Simulation summary

SrCu4Sn2 (I4/mcm), Eu substituting for Sr, 1 in 4
functional: PBEsol
length of lattice vector a: 8.048 Å
lattice parameter c: 7.757 Å
⟨d⟩ from the doped site to its 18 NNs: 3.441 Å
volume change per atom: -0.611 %

SrHI (strontium hydride iodide), Se_I center in a sheet, 1 in 8
functional: HISS
remark: doubtful
VBM depth below vacuum: 7.47 eV

V3Cu (010) (#65), 5.8 Å film
functional: HISS
remark: doubtful: it includes the strain energy of another functional's geometry
surface energy σ: 2.55 J/m^2

Y2Fe3Al (#194), H_i^0 center, 36-atom cell
functional: PBEsol
density of electronic states g(E) within roughly 0.4 eV on either side of the Fermi level: 0.929 states/eV per atom
spin polarisation in the vicinity of the Fermi level: -27.88 %
net μ_spin per cell: 22.96 μB

Sc5SbTe4 (#87), v_Sc^0 center (next to 2 Sb and 4 Te), 30-atom cell, from the pure elements
functional: LDA
remark: doubtful: it includes the strain energy of another functional's geometry
formation enthalpy: 1.05 eV

Zr3S2Te3Se (#1)
functional: SOGGA11
remark: doubtful: it includes the strain energy of another functional's geometry
ΔHf: -1.27 eV/atom

LaMoO4 (C2/c), (010) surface, 11.4 Å film
functional: r2SCAN
calculated Eg: 0.27 eV

Cs3SbTe3 (#160), Ge_Sb center, 1 in 4
functional: r2SCAN
net μ_spin per cell: 1 μB
largest atomic spin magnetic moment: 0.199 μB

Ca4FeMnNiC5 (#8)
functional: PET-OMat-S (machine-learned potential)
Debye temperature derived from elastic moduli: 394.1 K

MgYHgTl (F-43m), (110) surface, 15.3 Å film
functional: r2SCAN
calculated Eg: 0.00 eV

In3GaAl2N6 (#5)
functional: PBEsol
longitudinal sound speed in the polycrystalline material: 6.712 km/s
polycrystalline transverse sound velocity: 3.622 km/s
Debye temperature derived from elastic moduli: 513.1 K

Ag9Zn2Ga (#123), Cd_Zn center, 1 in 4
functional: PBEsol
density of electronic states g(E) within roughly 0.4 eV on either side of the Fermi level: 0.292 states/eV per atom